Relaxed structures from a DFT study of Te on As's site at the As core of the perfect 60° dislocation in GaAs (F-43m)

They can include metastable forms and reference structures, such as a clean host or a free molecule. Learned potentials proposed many of the starting structures, and made any amorphous part.

The defect in the dipole's cell (As287Ga288Te, charge +1), relaxed in r2SCAN:
576
Lattice="18.9511 -19.7375 -0.8986 22.6495 19.7375 0.508 0 0 16.0337" pbc="T T T"
As 24.828 -0.432 -0.232
As 23.024 -3.709 0.014
Ga 18.371 -2.893 0.009
Ga 25.329 -2.868 0.013
Ga 23.187 -6.172 0.142
As 20.641 -16.861 0.217
Ga 23.016 -16.022 0.214
As 23.186 -13.556 0.239
Ga 25.547 -12.761 0.249
As 25.606 -10.272 0.228
Ga 20.929 -9.456 0.227
As 20.881 -6.995 0.17
As 27.96 -6.919 0.201
As 16.151 -3.803 0.161
As 30.34 -3.435 0.186
Ga 16.122 -16.038 0.275
As 16.275 -13.584 0.335
Ga 18.579 -12.747 0.272
As 18.627 -10.292 0.275
Ga 27.953 -9.439 0.261
Ga 16.286 -6.242 0.252
Ga 30.302 -5.991 0.267
Ga 14.07 -9.488 0.396
As 14.015 -7.064 0.403
Ga 11.648 -3.04 0.426
As 11.107 -0.673 0.41
As 11.785 -10.291 0.522
Ga 32.88 -2.739 0.495
Ga 9.471 -6.376 0.635
As 7.16 -7.052 0.735
As 40.425 -0.438 0.672
As 33.502 -0.317 0.74
Ga 35.914 0.444 0.698
As 9.469 -3.992 0.76
As 36.46 2.867 0.843
Ga 5.167 -2.857 0.888
Ga 32.139 3.97 1.013
Ga 34.444 7.041 0.969
As 5.701 -0.438 1.087
Ga 8.119 0.338 1.088
Ga 1.194 0.442 1.061
As 8.814 2.748 1.136
As 29.903 3.112 1.147
As 32.131 6.359 1.066
Ga 11.345 3.465 1.24
As 11.311 6.01 1.233
Ga 27.563 7.075 1.244
Ga 29.813 10.278 1.172
Ga 13.65 6.924 1.315
As 13.658 9.444 1.267
As 27.522 9.495 1.262
Ga 16.003 10.271 1.345
Ga 25.332 13.587 1.347
Ga 25.448 3.744 1.411
As 18.407 6.154 1.402
As 25.314 6.188 1.354
Ga 20.714 6.984 1.401
As 20.671 9.444 1.376
Ga 22.976 10.281 1.354
As 23.029 12.737 1.385
As 16.066 12.759 1.353
Ga 18.427 13.555 1.399
As 25.503 16.04 1.429
As 16.256 2.842 1.452
As 23.212 2.861 1.5
Ga 18.563 3.691 1.484
As 18.623 16.019 1.463
Ga 20.998 16.862 1.474
As 14.457 -0.541 1.551
Ga 16.683 0.401 1.678
Ga 23.634 0.425 1.731
As 21.381 -0.442 1.752
As 28.276 -0.357 1.772
As 19.538 -3.721 2.039
Ga 21.812 -2.883 1.992
As 26.609 -3.653 2.061
Ga 14.931 -2.937 2.098
Ga 28.954 -2.769 2.119
Ga 30.271 0.905 2.065
Ga 19.532 -16.024 2.229
Ga 22.035 -12.733 2.243
As 22.094 -10.268 2.233
Ga 24.422 -9.45 2.223
As 24.392 -6.975 2.162
Ga 19.709 -6.178 2.167
Ga 26.718 -6.132 2.18
As 17.198 -16.885 2.266
As 19.708 -13.566 2.269
As 29.117 -10.311 2.284
Ga 17.49 -9.479 2.29
As 17.437 -7.035 2.253
As 31.478 -6.885 2.303
Ga 15.181 -12.732 2.354
As 15.201 -10.297 2.386
Ga 12.874 -6.273 2.426
As 12.751 -3.857 2.414
Ga 10.639 -9.521 2.55
Ga 33.857 -6.121 2.452
As 34.017 -3.637 2.506
As 10.615 -7.121 2.612
Ga 36.454 -2.863 2.573
As 36.97 -0.432 2.692
Ga 39.352 0.42 2.685
Ga 6.075 -6.207 2.764
Ga 8.462 -3.091 2.808
Ga 32.572 0.731 2.789
As 6.161 -3.774 2.866
Ga 35.463 3.788 2.868
As 33.172 3.087 2.985
As 35.54 6.21 2.951
As 9.044 -0.721 3.12
As 2.273 -0.415 3.057
Ga 4.649 0.441 3.091
As 5.2 2.868 3.111
Ga 7.644 3.629 3.135
Ga 30.997 7.117 3.094
Ga 28.762 3.907 3.169
As 7.755 6.118 3.157
As 28.718 6.314 3.231
Ga 10.132 6.9 3.216
As 30.965 9.519 3.154
Ga 12.487 10.323 3.25
As 12.663 2.718 3.276
As 14.878 6.128 3.344
Ga 26.396 10.307 3.283
As 26.428 12.743 3.335
Ga 13.134 0.251 3.408
As 26.599 2.915 3.422
Ga 14.987 3.645 3.409
As 21.885 6.162 3.41
Ga 17.208 6.97 3.392
Ga 24.164 7.009 3.362
As 17.182 9.446 3.358
As 24.115 9.457 3.35
Ga 19.512 10.265 3.381
As 19.575 12.729 3.401
Ga 21.905 13.564 3.4
As 19.77 2.86 3.514
Ga 22.045 3.707 3.489
As 22.102 16.022 3.467
Ga 24.437 16.889 3.451
As 17.917 -0.445 3.715
Ga 20.174 0.416 3.708
Ga 27.048 0.5 3.725
As 24.828 -0.431 3.781
As 23.025 -3.708 4.026
Ga 18.345 -2.88 4.014
Ga 25.33 -2.868 4.023
As 16.11 -3.759 4.111
As 20.642 -16.861 4.223
Ga 23.017 -16.022 4.217
As 23.185 -13.556 4.245
As 25.606 -10.269 4.235
Ga 20.93 -9.454 4.236
As 20.881 -6.993 4.18
As 27.959 -6.91 4.208
Ga 16.274 -6.202 4.244
Ga 23.187 -6.171 4.152
As 30.341 -3.433 4.195
Ga 16.122 -16.038 4.283
As 16.276 -13.583 4.343
Ga 25.545 -12.759 4.254
Ga 18.58 -12.748 4.283
As 18.629 -10.294 4.288
Ga 27.948 -9.424 4.264
Ga 30.303 -5.988 4.276
Ga 14.07 -9.482 4.406
As 14.015 -7.057 4.414
Ga 11.647 -3.012 4.435
As 11.143 -0.637 4.402
As 11.786 -10.287 4.53
Ga 32.881 -2.738 4.504
Ga 9.476 -6.364 4.645
As 7.165 -7.045 4.744
As 40.429 -0.437 4.679
As 33.503 -0.317 4.749
Ga 35.914 0.445 4.707
As 9.476 -3.977 4.771
Ga 5.177 -2.852 4.897
As 36.46 2.868 4.852
Ga 32.139 3.972 5.021
Ga 34.445 7.043 4.977
As 5.717 -0.435 5.098
Ga 8.141 0.35 5.103
Ga 1.199 0.441 5.066
As 8.818 2.76 5.144
As 32.132 6.36 5.074
As 29.903 3.113 5.155
Ga 11.349 3.473 5.238
As 11.309 6.019 5.238
Ga 29.816 10.283 5.18
Ga 13.648 6.935 5.321
Ga 27.564 7.078 5.253
As 13.658 9.452 5.275
As 27.525 9.498 5.271
Ga 25.448 3.745 5.42
As 18.408 6.156 5.41
As 25.315 6.19 5.363
Ga 20.715 6.985 5.41
As 20.673 9.445 5.385
Ga 16.005 10.275 5.353
Ga 22.977 10.283 5.362
As 23.032 12.739 5.394
As 16.067 12.762 5.362
Ga 18.428 13.557 5.407
Ga 25.336 13.59 5.356
As 25.511 16.042 5.439
As 14.479 -0.554 5.474
As 16.255 2.839 5.454
As 23.212 2.862 5.51
Ga 18.559 3.693 5.49
As 18.625 16.021 5.47
Ga 20.999 16.863 5.481
Ga 16.695 0.394 5.664
Ga 23.622 0.424 5.741
As 21.364 -0.439 5.759
As 28.279 -0.356 5.78
As 19.526 -3.716 6.04
Ga 21.802 -2.879 5.997
As 26.61 -3.654 6.071
Ga 14.942 -2.932 6.095
Ga 28.955 -2.769 6.129
Ga 30.273 0.906 6.072
Ga 19.534 -16.026 6.236
As 22.096 -10.268 6.24
Ga 24.424 -9.451 6.231
As 17.427 -7.016 6.247
As 24.394 -6.975 6.17
Ga 19.704 -6.172 6.174
Ga 26.72 -6.134 6.192
As 17.2 -16.885 6.273
As 19.711 -13.569 6.277
Ga 22.037 -12.733 6.251
As 29.112 -10.292 6.285
Ga 17.486 -9.465 6.293
As 31.479 -6.883 6.312
Ga 15.182 -12.732 6.361
As 15.202 -10.296 6.392
Ga 12.872 -6.261 6.435
As 12.752 -3.841 6.422
Ga 33.858 -6.121 6.462
As 34.018 -3.637 6.515
Ga 10.641 -9.52 6.557
As 10.617 -7.118 6.619
Ga 36.455 -2.863 6.581
As 36.971 -0.433 6.7
Ga 39.353 0.419 6.692
Ga 6.084 -6.196 6.773
Ga 8.486 -3.068 6.821
Ga 32.573 0.732 6.798
As 6.18 -3.759 6.876
Ga 35.463 3.789 6.876
As 33.172 3.088 6.993
As 35.54 6.212 6.959
As 2.274 -0.414 7.064
Ga 4.649 0.442 7.096
As 5.195 2.87 7.117
Ga 7.633 3.632 7.138
Ga 30.998 7.118 7.102
As 9.067 -0.683 7.159
Ga 28.763 3.907 7.177
As 7.751 6.123 7.162
As 28.72 6.314 7.239
Ga 10.119 6.931 7.204
As 30.967 9.52 7.162
Ga 13.222 0.278 7.327
As 12.658 2.736 7.275
As 14.878 6.136 7.349
Ga 12.488 10.326 7.258
Ga 26.399 10.312 7.292
As 26.435 12.749 7.344
As 26.6 2.915 7.43
Ga 14.981 3.656 7.399
As 21.884 6.162 7.419
Ga 17.21 6.972 7.399
Ga 24.164 7.01 7.371
As 17.182 9.447 7.367
As 24.117 9.46 7.359
Ga 19.512 10.265 7.388
As 19.575 12.73 7.409
Ga 21.904 13.565 7.407
As 19.766 2.859 7.521
Ga 22.042 3.706 7.497
As 22.101 16.022 7.474
Ga 24.435 16.89 7.457
As 17.888 -0.444 7.735
Ga 20.155 0.413 7.72
Ga 27.049 0.5 7.731
As 24.829 -0.432 7.785
As 23.022 -3.708 8.029
Ga 18.345 -2.878 8.022
Ga 25.328 -2.868 8.03
As 16.111 -3.756 8.118
As 20.642 -16.861 8.233
Ga 23.016 -16.021 8.226
As 25.606 -10.269 8.246
Ga 20.93 -9.455 8.242
As 20.881 -6.994 8.183
As 27.96 -6.916 8.221
Ga 23.187 -6.172 8.158
As 30.341 -3.434 8.205
Ga 16.123 -16.038 8.291
As 16.276 -13.584 8.35
As 23.186 -13.556 8.255
Ga 25.547 -12.758 8.263
Ga 18.58 -12.747 8.287
As 18.628 -10.292 8.288
Ga 27.951 -9.433 8.281
Ga 16.275 -6.201 8.251
Ga 30.303 -5.99 8.287
Ga 14.072 -9.483 8.411
As 14.017 -7.058 8.418
As 11.26 -0.634 8.354
As 11.787 -10.287 8.537
Ga 11.664 -3.042 8.469
Ga 32.881 -2.738 8.512
Ga 9.481 -6.363 8.651
As 40.427 -0.438 8.687
Ga 35.914 0.444 8.715
As 7.168 -7.043 8.752
As 9.477 -3.974 8.786
As 33.503 -0.317 8.757
Ga 5.176 -2.852 8.904
As 36.461 2.867 8.86
Ga 32.139 3.972 9.029
Ga 34.445 7.043 8.985
As 5.717 -0.431 9.104
Ga 1.196 0.441 9.072
Ga 8.132 0.356 9.133
As 8.802 2.771 9.149
As 32.132 6.361 9.083
As 29.904 3.113 9.163
Ga 11.306 3.559 9.201
As 11.292 6.069 9.222
Ga 29.818 10.285 9.188
Ga 13.648 6.931 9.329
Ga 27.565 7.079 9.261
As 13.658 9.45 9.286
As 27.526 9.499 9.28
As 16.249 2.846 9.449
Ga 25.448 3.745 9.428
As 18.404 6.153 9.418
As 25.316 6.19 9.371
Ga 20.712 6.983 9.418
As 20.67 9.443 9.393
Ga 16.003 10.272 9.363
Ga 22.976 10.281 9.371
As 23.031 12.738 9.401
As 16.066 12.76 9.371
Ga 18.427 13.556 9.416
Ga 25.335 13.59 9.363
As 25.509 16.043 9.445
As 14.439 -0.549 9.482
As 23.213 2.861 9.517
Ga 18.561 3.691 9.5
As 18.624 16.02 9.479
Ga 20.998 16.862 9.488
Ga 16.661 0.416 9.684
Ga 23.628 0.424 9.744
As 21.373 -0.443 9.756
As 28.277 -0.357 9.788
As 19.53 -3.721 10.044
Ga 21.805 -2.883 10.004
As 26.609 -3.655 10.078
Ga 14.932 -2.932 10.096
Ga 28.954 -2.769 10.137
Ga 30.272 0.905 10.081
Ga 19.534 -16.024 10.245
As 22.094 -10.268 10.248
Ga 24.423 -9.451 10.241
As 17.433 -7.029 10.247
As 24.392 -6.975 10.178
Ga 19.707 -6.177 10.18
Ga 26.719 -6.134 10.201
As 17.199 -16.885 10.282
As 19.709 -13.567 10.284
Ga 22.036 -12.733 10.26
As 29.115 -10.312 10.304
Ga 17.489 -9.474 10.297
As 31.478 -6.887 10.322
Ga 15.182 -12.734 10.368
As 15.202 -10.299 10.399
Ga 12.88 -6.284 10.447
As 12.765 -3.865 10.444
Ga 33.856 -6.123 10.47
As 34.017 -3.638 10.523
Ga 10.64 -9.522 10.564
As 10.617 -7.121 10.628
Ga 36.454 -2.864 10.589
As 36.971 -0.433 10.708
Ga 12.521 0.309 10.686
Ga 39.352 0.419 10.7
Ga 6.069 -6.216 10.781
Ga 8.444 -3.115 10.836
Ga 32.572 0.731 10.806
As 6.146 -3.785 10.886
Ga 35.464 3.788 10.884
As 33.172 3.087 11.001
As 35.54 6.21 10.966
As 2.269 -0.416 11.07
Ga 4.642 0.442 11.101
As 5.193 2.869 11.127
Ga 7.63 3.638 11.15
Ga 30.997 7.117 11.11
As 8.992 -0.747 11.161
As 12.563 2.749 11.192
Ga 28.763 3.906 11.185
As 7.75 6.123 11.176
As 28.719 6.314 11.247
Ga 10.128 6.9 11.239
As 30.966 9.519 11.17
Ga 12.486 10.32 11.27
Ga 26.393 10.303 11.3
As 26.599 2.915 11.438
Ga 14.956 3.588 11.399
As 14.856 6.088 11.36
As 21.883 6.158 11.427
Ga 17.191 6.948 11.408
Ga 24.162 7.006 11.379
As 17.172 9.429 11.375
As 24.112 9.454 11.367
Ga 19.504 10.255 11.397
As 19.57 12.722 11.417
As 26.423 12.738 11.352
Ga 21.9 13.56 11.415
As 19.767 2.854 11.529
Ga 22.043 3.704 11.505
As 22.098 16.019 11.482
Ga 24.432 16.888 11.463
As 17.916 -0.458 11.716
Ga 20.177 0.409 11.716
Ga 27.047 0.499 11.74
As 24.827 -0.432 11.793
As 23.023 -3.709 12.038
Ga 18.355 -2.896 12.032
Ga 25.328 -2.868 12.038
As 16.122 -3.784 12.113
As 20.641 -16.861 12.241
Ga 23.016 -16.021 12.237
As 20.88 -6.995 12.192
As 27.96 -6.918 12.229
Ga 23.186 -6.173 12.168
As 30.341 -3.435 12.213
Ga 16.122 -16.038 12.3
As 23.185 -13.556 12.264
Ga 25.546 -12.759 12.276
Ga 18.58 -12.747 12.297
As 18.627 -10.292 12.299
As 25.606 -10.27 12.255
Ga 20.93 -9.456 12.251
Ga 27.951 -9.435 12.29
Ga 16.283 -6.225 12.251
Ga 30.303 -5.991 12.295
As 16.276 -13.584 12.359
Ga 14.072 -9.493 12.42
As 14.021 -7.071 12.431
Ga 11.651 -3.006 12.445
As 11.123 -0.615 12.379
As 11.786 -10.291 12.545
Ga 32.881 -2.739 12.521
Ga 9.479 -6.37 12.661
As 40.426 -0.439 12.695
Ga 35.915 0.444 12.724
As 7.165 -7.047 12.76
As 9.482 -3.983 12.793
As 33.503 -0.317 12.766
Ga 5.161 -2.861 12.916
As 36.461 2.867 12.869
Ga 32.139 3.97 13.037
Ga 34.445 7.04 12.992
As 5.681 -0.439 13.118
Ga 8.082 0.339 13.124
Ga 1.195 0.441 13.08
As 32.131 6.359 13.091
As 8.782 2.742 13.162
As 29.903 3.112 13.171
Ga 11.302 3.418 13.238
Ga 29.816 10.281 13.197
As 11.305 5.982 13.254
Ga 13.64 6.911 13.34
Ga 27.564 7.076 13.269
As 13.654 9.435 13.292
As 27.524 9.497 13.288
Ga 25.448 3.744 13.436
As 18.401 6.149 13.426
As 25.315 6.188 13.379
Ga 20.711 6.979 13.425
As 20.667 9.44 13.401
Ga 15.999 10.265 13.37
Ga 22.973 10.278 13.378
As 23.026 12.734 13.41
As 16.064 12.754 13.378
Ga 18.425 13.553 13.423
Ga 25.329 13.585 13.373
Te 14.413 -0.614 13.481
As 16.246 2.821 13.472
As 23.212 2.86 13.525
Ga 18.555 3.687 13.503
As 18.623 16.017 13.486
As 25.497 16.038 13.455
Ga 20.997 16.861 13.496
Ga 16.814 0.409 13.712
As 21.369 -0.442 13.77
As 28.277 -0.358 13.796
Ga 23.626 0.423 13.754
Ga 21.81 -2.882 14.013
As 19.536 -3.725 14.055
As 26.609 -3.655 14.087
Ga 28.954 -2.77 14.144
Ga 30.272 0.903 14.087
Ga 24.422 -9.451 14.249
As 24.392 -6.976 14.187
Ga 19.708 -6.182 14.191
Ga 26.719 -6.135 14.209
Ga 14.998 -3.12 14.173
As 17.199 -16.885 14.291
Ga 19.534 -16.025 14.254
As 19.709 -13.567 14.294
Ga 22.036 -12.734 14.27
As 22.094 -10.269 14.258
As 29.117 -10.321 14.308
Ga 17.488 -9.472 14.309
As 17.431 -7.026 14.264
As 31.478 -6.89 14.328
Ga 15.182 -12.735 14.379
As 15.202 -10.301 14.411
Ga 12.863 -6.29 14.449
As 12.748 -3.875 14.431
Ga 33.856 -6.125 14.478
As 34.017 -3.639 14.531
Ga 10.637 -9.533 14.573
As 10.608 -7.136 14.638
Ga 36.454 -2.864 14.598
As 36.971 -0.433 14.716
Ga 39.353 0.419 14.709
Ga 6.072 -6.211 14.788
Ga 8.453 -3.099 14.836
Ga 32.572 0.731 14.814
As 6.154 -3.779 14.892
Ga 35.463 3.788 14.893
As 33.172 3.087 15.01
As 35.539 6.211 14.976
As 9.026 -0.729 15.137
As 2.261 -0.416 15.083
Ga 4.63 0.442 15.121
As 5.192 2.867 15.139
Ga 30.995 7.112 15.119
Ga 7.632 3.627 15.17
Ga 28.762 3.904 15.193
As 7.752 6.116 15.184
Ga 10.132 6.886 15.239
As 30.962 9.513 15.178
As 12.658 2.719 15.298
As 28.717 6.31 15.256
Ga 12.486 10.316 15.275
Ga 26.394 10.304 15.308
As 26.599 2.914 15.447
Ga 14.99 3.634 15.437
As 14.876 6.118 15.367
As 21.882 6.159 15.435
Ga 17.205 6.964 15.418
Ga 24.162 7.007 15.386
As 17.179 9.44 15.383
As 24.113 9.455 15.375
Ga 19.509 10.261 15.406
As 19.572 12.726 15.425
As 26.425 12.74 15.36
Ga 21.901 13.562 15.424
As 19.766 2.856 15.537
Ga 22.043 3.705 15.513
As 22.096 16.02 15.492
Ga 24.429 16.887 15.475
Ga 13.102 0.276 15.561
Ga 20.187 0.415 15.743
Ga 27.049 0.499 15.747
As 17.929 -0.453 15.776
